Task: estimate the HSE result for C_O in a-In2O3 (mean value for the sites sampled) (remark: this method failed its lab check; a learned potential made the glass; only 3 of 6 sites gave a value; often metastable).
Answer: (0/-) thermodynamic transition level above the valence band edge 3.26 eV, (0/-) thermodynamic transition level below the conduction band edge -1.18 eV, (0/2-) thermodynamic transition level above the valence band edge 2.87 eV and (0/2-) thermodynamic transition level below the conduction band edge -0.80 eV

Q: What does HSE give for V_O in a-Ta2O5 (mean value for the sites sampled) (remark: this method failed its lab check; a learned potential made the glass)?
A: The (-/2-) thermodynamic transition level above the valence band edge is 4.67 eV, the (-/2-) thermodynamic transition level below the conduction band edge is 0.21 eV, the (2+/0) thermodynamic transition level above the valence band edge is 4.29 eV, the (2+/0) thermodynamic transition level below the conduction band edge is 0.60 eV, the (+/-) thermodynamic transition level above the valence band edge is 4.44 eV and the (+/-) thermodynamic transition level below the conduction band edge is 0.45 eV.

Q: What does HSE give for C_i in a-Al2HfO5 (mean value for the sites sampled) (remark: this method failed its lab check; a learned potential made the glass; often metastable)?
A: The (+/0) thermodynamic transition level above the valence band edge is 3.56 eV, the (+/0) thermodynamic transition level below the conduction band edge is 2.17 eV, the (+/-) thermodynamic transition level above the valence band edge is 3.62 eV and the (+/-) thermodynamic transition level below the conduction band edge is 2.11 eV.

Task: estimate the HSE result for Ti_Sn in a-SnO2 (mean value for the sites sampled) (remark: this method failed its lab check; a learned potential made the glass).
Answer: (+/0) thermodynamic transition level above the valence band edge 0.93 eV and (+/0) thermodynamic transition level below the conduction band edge 1.37 eV